Calculated properties

Y₃InO (space group I4/mmm)
functional: r2SCAN
nearest-neighbour Y–O distance: 2.22 Å
shortest Y–Y distance: 3.26 Å
nearest-neighbour Y–In distance: 3.27 Å